orthorhombic CoCu in No. 65; LDA; density of electronic states g(E) within roughly 0.2 eV on either side of the Fermi level: 0.989 states/eV per atom; mean Fermi velocity ⟨v_F⟩: 3.334 10⁵ m/s; spin polarisation in the vicinity of the Fermi level: -67.73 %; largest single-site spin moment (m_max): 1.630 μB
trigonal GePb in No. 156; SCAN; density of electronic states g(E) within roughly 0.2 eV on either side of the Fermi level: 0.274 states/eV per atom
hexagonal BaMoS3 in No. 194; PW91; density of electronic states g(E) within roughly 0.2 eV on either side of the Fermi level: 0.402 states/eV per atom; spin polarisation in the vicinity of the Fermi level: 67.53 %; largest single-site spin moment (m_max): 1.149 μB
hexagonal AlCu in No. 187, -2.25% uniaxial deformation along [0001]; PBE; density of electronic states g(E) within roughly 0.2 eV on either side of the Fermi level: 0.252 states/eV per atom; mean Fermi velocity ⟨v_F⟩: 8.537 10⁵ m/s; strain energy E_s: 4.612 meV/atom; axial stress under uniaxial loading (tensile positive): -4.774 GPa
Sc2PI3 in P4/mmm; BLYP; density of electronic states g(E) within roughly 0.2 eV on either side of the Fermi level: 0.538 states/eV per atom; Hill shear modulus: 24.62 GPa; VRH Young's modulus: 61.85 GPa; C11: 85.72 GPa; C12: 25.57 GPa; C13: 11.42 GPa
tetragonal O6RuSr2Ti in No. 123, (100) in-plane biaxial strain of +1.2%; r2SCAN; density of electronic states g(E) within roughly 0.2 eV on either side of the Fermi level: 0.133 states/eV per atom; spin polarisation in the vicinity of the Fermi level: -85.42 %; largest single-site spin moment (m_max): 1.427 μB; strain energy E_s: 4.009 meV/atom; average in-plane stress (σ_xx + σ_yy)/2 (tensile > 0): 4.689 GPa
monoclinic HfNi2Si4Ti in No. 6, -1% uniaxial deformation along [100]; PBEsol (remark: doubtful: the k-mesh, or the interpolation on it, may be too coarse); density of electronic states g(E) within roughly 0.2 eV on either side of the Fermi level: 0.577 states/eV per atom
cubic FeSi2 in No. 225; PBEsol; density of electronic states g(E) within roughly 0.2 eV on either side of the Fermi level: 0.831 states/eV per atom; mean Fermi velocity ⟨v_F⟩: 4.218 10⁵ m/s; spin polarisation in the vicinity of the Fermi level: -2.32 %; largest single-site spin moment (m_max): 0.161 μB; structural energy difference relative to the P4/mmm form: 133.4 meV/atom
monoclinic PbSi5Sn2 in No. 6; PBE; density of electronic states g(E) within roughly 0.2 eV on either side of the Fermi level: 0.033 states/eV per atom
CaCoO2 in P4/mmm, -2% uniaxial strain along [100]; PBEsol; density of electronic states g(E) within roughly 0.2 eV on either side of the Fermi level: 0.727 states/eV per atom; mean Fermi velocity ⟨v_F⟩: 2.847 10⁵ m/s; spin polarisation in the vicinity of the Fermi level: -72.76 %; largest single-site spin moment (m_max): 1.673 μB; strain energy E_s: 2.808 meV/atom; axial stress under uniaxial loading (tensile positive): -4.458 GPa
orthorhombic Co3Cu3La2 in No. 47, (001) in-plane biaxial strain of +1.2%; RPBE (remark: doubtful); density of electronic states g(E) within roughly 0.2 eV on either side of the Fermi level: 0.661 states/eV per atom
In2TeP in Imma; r2SCAN; density of electronic states g(E) within roughly 0.2 eV on either side of the Fermi level: 0.222 states/eV per atom
Ga2SeTe2, 2D sheet; LDA; density of electronic states g(E) within roughly 0.2 eV on either side of the Fermi level: 0.406 states/eV per atom
rhombohedral CCrSiTi in No. 160; LDA; density of electronic states g(E) within roughly 0.2 eV on either side of the Fermi level: 0.960 states/eV per atom; mean Fermi velocity ⟨v_F⟩: 2.282 10⁵ m/s
NdPt5 in P6/mmm; PBEsol; density of electronic states g(E) within roughly 0.2 eV on either side of the Fermi level: 1.863 states/eV per atom; spin polarisation in the vicinity of the Fermi level: 63.20 %; largest single-site spin moment (m_max): 2.989 μB
hexagonal MoNbS2Se2 in No. 187, (0001) in-plane biaxial strain of +1.5%; PBE+D3(BJ); density of electronic states g(E) within roughly 0.2 eV on either side of the Fermi level: 0.503 states/eV per atom; strain energy E_s: 6.117 meV/atom; average in-plane stress (σ_xx + σ_yy)/2 (tensile > 0): 3.368 GPa
tetragonal Au4FN in No. 119; PBEsol; density of electronic states g(E) within roughly 0.2 eV on either side of the Fermi level: 0.337 states/eV per atom
hexagonal N4Nb2TaZr in No. 187, +3% uniaxial deformation along [0001]; AM05; density of electronic states g(E) within roughly 0.2 eV on either side of the Fermi level: 0.230 states/eV per atom
trigonal C4GePb2Si3 in No. 156; PBE; density of electronic states g(E) within roughly 0.2 eV on either side of the Fermi level: 0.155 states/eV per atom
NaCl-type HgS; PBEsol+SOC; density of electronic states g(E) within roughly 0.2 eV on either side of the Fermi level: 0.452 states/eV per atom; mean Fermi velocity ⟨v_F⟩: 5.742 10⁵ m/s
trigonal CCrN2Ti2 in No. 164, (11-20) in-plane biaxial strain of -2.25%; LDA; density of electronic states g(E) within roughly 0.2 eV on either side of the Fermi level: 0.299 states/eV per atom; spin polarisation in the vicinity of the Fermi level: -18.66 %; largest single-site spin moment (m_max): 2.260 μB
S3SeSnTa, 2D sheet; r2SCAN; density of electronic states g(E) within roughly 0.2 eV on either side of the Fermi level: 0.381 states/eV per atom
PbHgSe2 in P4/mmm, at 1.5 GPa; LAK; density of electronic states g(E) within roughly 0.2 eV on either side of the Fermi level: 0.236 states/eV per atom; mean Fermi velocity ⟨v_F⟩: 5.898 10⁵ m/s
rhombohedral Fe3O6Ti in No. 146; r2SCAN; density of electronic states g(E) within roughly 0.2 eV on either side of the Fermi level: 0.367 states/eV per atom; spin polarisation in the vicinity of the Fermi level: -28.82 %; largest single-site spin moment (m_max): 3.945 μB
TiFe in Pm-3m, +3.6% biaxial strain in the (001) plane; PBEsol (remark: doubtful); density of electronic states g(E) within roughly 0.2 eV on either side of the Fermi level: 0.353 states/eV per atom
AgAlSn2O6 in P4/mmm; PBEsol (remark: doubtful); density of electronic states g(E) within roughly 0.2 eV on either side of the Fermi level: 0.129 states/eV per atom
Nb2AuCuSi4 in P-4m2, on the lattice of Zr2AuCuSi4; PBE; density of electronic states g(E) within roughly 0.2 eV on either side of the Fermi level: 0.228 states/eV per atom
orthorhombic CSiTi2 in No. 59, 12 GPa; SCAN; density of electronic states g(E) within roughly 0.2 eV on either side of the Fermi level: 0.318 states/eV per atom
rhombohedral Ge7Si in No. 146, +1.5% shear deformation between [0001] and [1-100]; LDA; density of electronic states g(E) within roughly 0.2 eV on either side of the Fermi level: 0.172 states/eV per atom; strain energy E_s: 0.713 meV/atom; τ: 0.749 GPa
Pt3NiSi4 in Pm, +2% biaxial strain in the (001) plane; LAK; density of electronic states g(E) within roughly 0.2 eV on either side of the Fermi level: 0.239 states/eV per atom
trigonal CMoTi in No. 156; LDA; density of electronic states g(E) within roughly 0.2 eV on either side of the Fermi level: 0.675 states/eV per atom; mean Fermi velocity ⟨v_F⟩: 2.031 10⁵ m/s
tetragonal BaCuGaP2 in No. 119, -1% uniaxial deformation along [100]; PBE (remark: doubtful); density of electronic states g(E) within roughly 0.2 eV on either side of the Fermi level: 0.099 states/eV per atom